Calculated properties

[r2SCAN] AuAg4F [P4/mmm]: mean Bader charge (Ag) = 0.24 e, mean Bader charge (Au) = -0.22 e, mean Bader charge (F) = -0.76 e
[r2SCAN] Pd3Y4Si [Pmm2]: mean Bader charge (Y) = 1.66 e, mean Bader charge (Pd) = -1.67 e, mean Bader charge (Si) = -1.61 e